Simulation summary

SrOs2O6 (R32) | r2SCAN | formation energy per atom: -1.60 eV/atom
Nb₂Fe (P4/mmm, tetragonal) | r2SCAN | maximum magnetic moment on an individual atom: 2.15 μB | saturation magnetic polarisation J_s: 0.28 T | magnitude of the spin polarisation P at the Fermi energy: 29 % | min(E_non-FM) − E_FM: 6 meV per magnetic atom